Q: What does PBE0-D3(BJ) give for gaseous Cl2?
A: The Cl-Cl distance is 1.98 Å.